First-principles data

| crystal | case | method | Ge-Si bond length of the newly formed bond in the product [angstrom] | Cl-Si bond length of the newly formed bond in the product [angstrom] |
|---|---|---|---|---|
| otherwise H-covered Si(001)-2×1 | reaction GeH3Cl(g) → GeH3* + Cl* (dissociative adsorption) at neighbouring atoms of two dimers in one row (bare Si and bare Si), 2.36 nm² cell | r2SCAN+rVV10 | 2.38 | 2.09 |